Q: What does r2SCAN+rVV10//rev-vdW-DF2 give for CH₃CH₂OH* → CH₂CH₂OH* + H* on Ru(0001) at a MeCp precoverage of 1.9 nm⁻² (1.59 nm² of surface per periodic cell) (remark: the same calculation in rev-vdW-DF2 missed its lab check on clean surfaces' barriers; the clean surface's cell may differ in width)?
A: The change in apparent activation energy relative to the clean surface, both measured from the gas phase is 0.47 eV.

Task: estimate the RPBE//rev-vdW-DF2 result for the reaction Ni(dmap)2* → Ni(dmap)* + dmap* on Ni/Si-terminated NiSi(111) precovered with 13.0 Si per nm² (1.54 nm² cell, dmap: 1-dimethylamino-2-propoxide) (remark: the search may have missed a lower arrangement of the layer; the clean surface was searched harder than the layer; it binds differently on the clean surface; the clean surface's cell may differ in width).
Answer: change in apparent activation energy relative to the clean surface, both measured from the gas phase 2.66 eV

Q: What does r2SCAN+rVV10//rev-vdW-DF2 give for the reaction RhCp(CO)2* → Rh(CO)2* + (Cp)* on Rh(211) precovered with 7.9 NH per nm² (1.78 nm² of surface per periodic cell) (remark: the same calculation in rev-vdW-DF2 missed its lab check on clean surfaces' barriers; the slab's lower magnetic state isn't used; the clean surface's value is doubtful)?
A: The change in apparent activation energy relative to the clean surface, both measured from the gas phase is 2.52 eV.

Q: What does r2SCAN+rVV10//rev-vdW-DF2 give for SiH₂I₂* → SiH₂I* + I* on the Si-terminated tetragonal WSi₂(112) surface with 4.0 N(CH₃)₂/nm² preadsorbed (1.24 nm² of surface per periodic cell) (remark: the same calculation in rev-vdW-DF2 missed its lab check on clean surfaces' barriers; the barrier may be too high, as the path starts above the reactants' lowest state; the saddle has no imaginary mode on a rigid slab; the layer rearranges into a higher form than its reference, and a lower one may exist; it binds differently on the clean surface)?
A: The change in apparent activation energy relative to the clean surface, both measured from the gas phase is 0.80 eV.

Task: estimate the RPBE//rev-vdW-DF2 result for the reaction Ir(MeCp)(chd)* → Ir(MeCp)* + chd* on Ir(111) precovered with 5.6 CO per nm² (1.61 nm² cell, chd: 1,3-cyclohexadiene) (remark: the clean surface's value is doubtful; DFT didn't follow the whole path; it binds differently on the clean surface).
Answer: change in apparent activation energy relative to the clean surface, both measured from the gas phase 0.48 eV

Task: estimate the r2SCAN+rVV10//rev-vdW-DF2 result for the reaction CH2C(C)CH* → CH2CC* + CH* on Al-terminated RuAl(100) precovered with 1.9 tmm per nm² (1.07 nm² cell, tmm: trimethylenemethane) (remark: the same calculation in rev-vdW-DF2 missed its lab check on clean surfaces' barriers; the barrier may be far too high, as the path may not begin at the reactant's lowest pose).
Answer: change in apparent activation energy relative to the clean surface, both measured from the gas phase -0.10 eV

Q: What does rev-vdW-DF2 give for MoCl₄* + Al* → MoCl₃* + AlCl* over Mo(321) at an Al precoverage of 5.4 per nm² (1.11 nm² of surface per periodic cell) (remark: this method missed its lab check on clean surfaces' barriers; the clean surface was searched harder than the layer; only an estimate, as no saddle converged)?
A: The change in apparent activation energy relative to the clean surface, both measured from the gas phase is 1.97 eV.

Q: What does r2SCAN+rVV10//rev-vdW-DF2 give for Si₃H₈* → SiH₃SiH₂SiH₂* + H* on the Si-terminated tetragonal MoSi₂(112) surface with 1.8 C₆H₆/nm² preadsorbed (1.65 nm² of surface per periodic cell) (remark: the same calculation in rev-vdW-DF2 missed its lab check on clean surfaces' barriers; the clean surface's cell may differ in width)?
A: The change in apparent activation energy relative to the clean surface, both measured from the gas phase is 0.32 eV.

Task: estimate the rev-vdW-DF2 result for the reaction Si2Cl6* → SiCl2SiCl3* + Cl* on Si-terminated CoSi2(111) precovered with 0.7 iPr-dad per nm² (1.49 nm² cell, iPr-dad: 1,4-diisopropyl-1,4-diazabutadiene) (remark: this method missed its lab check on clean surfaces' barriers; the clean surface's cell may differ in width).
Answer: change in apparent activation energy relative to the clean surface, both measured from the gas phase -0.17 eV

Task: estimate the RPBE//rev-vdW-DF2 result for the reaction SiH2I2* → SiH2I* + I* on Si-terminated IrSi(011) (axes b < a < c) precovered with 2.5 CH2CHCH2 per nm² (1.57 nm² cell) (remark: the saddle is mainly another motion than the bond's breaking; it binds differently on the clean surface; the clean surface's value is doubtful).
Answer: change in apparent activation energy relative to the clean surface, both measured from the gas phase 1.66 eV

Q: What does RPBE//rev-vdW-DF2 give for the reaction Al(CH3CH(CH2)CH3)3* → Al(CH3CH(CH2)CH3)2* + CH3CH(CH2)CH3* on Al/Ni-terminated NiAl(110) precovered with 1.2 iPr-amd per nm² (1.64 nm² cell, iPr-amd: N,N'-diisopropylacetamidinate) (remark: getting through the layer probably has a higher barrier; it binds differently on the clean surface)?
A: The change in apparent activation energy relative to the clean surface, both measured from the gas phase is 2.07 eV.

Q: What does r2SCAN+rVV10//rev-vdW-DF2 give for the reaction NiCp(NO)* → Ni(NO)* + (Cp)* on Ni-terminated δ-Ni2Si(100) (axes b < a < c) precovered with 7.6 H per nm² (1.05 nm² of surface per periodic cell) (remark: the same calculation in rev-vdW-DF2 missed its lab check on clean surfaces' barriers; the barrier may be too high, as the path starts above the reactants' lowest state; the layer rearranges into a higher form than its reference, and a lower one may exist; the clean surface was searched harder than the layer)?
A: The change in apparent activation energy relative to the clean surface, both measured from the gas phase is 0.88 eV.

Task: estimate the optB88-vdW//rev-vdW-DF2 result for the reaction Si2Cl6* → SiCl2SiCl3* + Cl* on Si-terminated Mo3Si(110) precovered with 3.0 PF3 per nm² (1.35 nm² cell) (remark: the same calculation in rev-vdW-DF2 missed its lab check on clean surfaces' barriers; the layer rearranges into a higher form than its reference, and a lower one may exist; it binds differently on the clean surface; the clean surface's value is doubtful).
Answer: change in apparent activation energy relative to the clean surface, both measured from the gas phase 0.24 eV

Q: What does optB88-vdW//rev-vdW-DF2 give for CoCl₂* → CoCl* + Cl* on Al-precovered Al/Co-terminated CoAl(110) (14.3 Al/nm²) (0.91 nm² of surface per periodic cell) (remark: the same calculation in rev-vdW-DF2 missed its lab check on clean surfaces' barriers; the clean surface's value is doubtful)?
A: The change in apparent activation energy relative to the clean surface, both measured from the gas phase is -1.49 eV.

Q: What does r2SCAN+rVV10//rev-vdW-DF2 give for the reaction Ti(CH3CH(CH3)O)4* + H* → Ti(CH3CH(CH3)O)3* + CH3CH(CH3)OH* on Si-terminated C54-TiSi2(111) precovered with 13.2 H per nm² (1.82 nm² of surface per periodic cell) (remark: the same calculation in rev-vdW-DF2 missed its lab check on clean surfaces' barriers; the layer has a lower arrangement that the search missed; the surface itself rearranges; the layer rearranges into a higher form than its reference, and a lower one may exist; the search may have missed a lower arrangement of the layer; may include a further rebuilding of the surface; the clean surface's value is doubtful; the barrier may be too low, as DFT didn't follow the whole path; the clean surface's cell may differ in width; it binds differently on the clean surface)?
A: The change in apparent activation energy relative to the clean surface, both measured from the gas phase is 0.22 eV.